Computed values

At the revPBE0 level, K2PdS2 (Cmc21, No. 36) shows a Debye temperature from elastic wave velocities of 232.2 K. At the LDA level, CoPb2 (I4/mcm, No. 140) shows a Debye temperature from elastic wave velocities of 214.4 K. At the PBEsol level, Y2Ru2Zn (Immm, No. 71) shows a Debye temperature from elastic wave velocities of 270.8 K. According to HSE06, YNiAs (P63/mmc, No. 194) has a Debye temperature from elastic wave velocities of 366.3 K. According to r2SCAN, YScCu4 (C2/m, No. 12) has a Debye temperature from elastic wave velocities of 271.7 K. According to SevenNet-0 (machine-learned potential), Al4TiO8 (C2/m) has a Debye temperature from elastic wave velocities of 738.5 K. According to PBEsol, MgZn2In2O6 (R3m, No. 160) has a Debye temperature from elastic wave velocities of 407.4 K. According to HSE06, NaLi2F3 (Immm) has a Debye temperature from elastic wave velocities of 505.9 K. According to PBEsol, Ru4Al3Si (Pmmm, No. 47) has a Debye temperature from elastic wave velocities of 545.9 K. At the PBEsol level, Cu2In2STe3 (C2, No. 5) shows a Debye temperature from elastic wave velocities of 213.8 K. At the PBEsol level, TiHfMoSi6 (P2, No. 3) shows a Debye temperature from elastic wave velocities of 623.1 K. According to PBEsol, Al2BNP2 (Cm, No. 8) has a Debye temperature from elastic wave velocities of 735.0 K. According to PBEsol, Ba3O2S (P-3m1, No. 164) has a Debye temperature from elastic wave velocities of 270.6 K. According to SevenNet-l3i5 (machine-learned potential), Hf2CS (R3m, No. 160) has a Debye temperature from elastic wave velocities of 374.0 K. At the PBEsol level, LiAgAl2S4 (I-4, No. 82) shows a Debye temperature from elastic wave velocities of 329.0 K. At the HSE06 level, Ti2PtAl3 (Cmmm, No. 65) shows a Debye temperature from elastic wave velocities of 468.8 K. According to LDA, Pb5SSeTe3 (R3m, No. 160) has a Debye temperature from elastic wave velocities of 205.7 K. According to PBEsol, Sc3HfN4 (Cmmm, No. 65) has a Debye temperature from elastic wave velocities of 750.5 K. According to r2SCAN, SrCaMgAsP (Cmc21, No. 36) has a Debye temperature from elastic wave velocities of 352.0 K. At the PBEsol level, ScV5 (Cmmm, No. 65) shows a Debye temperature from elastic wave velocities of 274.9 K. At the PBEsol level, Cd3ZnSeTe3 (R3m, No. 160) shows a Debye temperature from elastic wave velocities of 176.9 K. According to MACE-MPA-0 (machine-learned potential), Ga2AlB2P5 (Cm, No. 8) has a Debye temperature from elastic wave velocities of 476.3 K. At the PBEsol level, CuAl3As2Se2 (P-4m2, No. 115) shows a Debye temperature from elastic wave velocities of 332.4 K. According to PBEsol, VWCN (P3m1, No. 156) has a Debye temperature from elastic wave velocities of 755.2 K.